Simulation summary

Compound  System  Theory  Remark  Energy of the heaped or upright form less the flat-lying form [eV]
2-atom Au cluster on the bare TiC(100) surface  no chemical reaction with the support  RPBE  the same calculation in r2SCAN+rVV10 missed its lab check  -0.37
adsorbed platinum cluster of 2 atoms on single-layer MoS₂  no chemical reaction with the support  PBEsol  the same calculation in r2SCAN+rVV10 missed its lab check  1.05
a 4-atom Ta cluster on Mo(110)  unreacted with the surface  r²SCAN+rVV10  this method missed its lab check  3.01
Pd_2 on one layer of hexagonal BN (h-BN)  no chemical reaction with the support  rev-vdW-DF2  the same calculation in r2SCAN+rVV10 missed its lab check; the program warned about an electronic state  0.68